compound & symmetry & functional & result \\
\hline
RaBiO(BO3) & Pnma & r²SCAN & field gradient Vzz (Ra) -10.6 ×10²¹ V/m²; field gradient's asymmetry (Ra) 0.30; field gradient Vzz (Bi) -94.7 ×10²¹ V/m²; field gradient's asymmetry (Bi) 0.33; quadrupole coupling size (Bi) 967 MHz; highest NQR line (Bi) 160 MHz \\
LiNpSn2Br8 & P2/m & r²SCAN+U & field gradient Vzz (Li) 0.09 ×10²¹ V/m²; field gradient's asymmetry (Li) 0.06; quadrupole coupling size (Li) 0.087 MHz; highest NQR line (Li) 0.043 MHz; field gradient Vzz (Sn) 4.48 ×10²¹ V/m²; field gradient's asymmetry (Sn) 0.90 \\
Al$_6$Ga$_2$Ag$_3$ & R$\bar{3}$m, #166 & r²SCAN & field gradient Vzz (Ga) -4.96 ×10²¹ V/m²; field gradient's asymmetry (Ga) 0.00; quadrupole coupling size (Ga) 20.5 MHz; highest NQR line (Ga) 10.3 MHz \\
BaAg2SiTeSe3 & P1 & r²SCAN+rVV10 & field gradient Vzz (Ba) -3.20 ×10²¹ V/m²; field gradient's asymmetry (Ba) 0.49; quadrupole coupling size (Ba) 18.3 MHz; highest NQR line (Ba) 9.49 MHz; field gradient Vzz (Si) 0.79 ×10²¹ V/m²; field gradient's asymmetry (Si) 0.74 \\